First-principles data

At the DFT (r2SCAN) level, Cr3IrO7F (Amm2) shows a formation energy of -2.02 eV per atom.
At the DFT (r2SCAN) level, CrBe2 (Fd-3m) shows a formation energy of -0.28 eV per atom.
At the DFT (r2SCAN) level, YFeCo3B (P6/mmm) shows a formation energy of -0.25 eV per atom.
According to DFT-PBE, LiTlS2 (I-42d) has a formation energy of -0.64 eV per atom.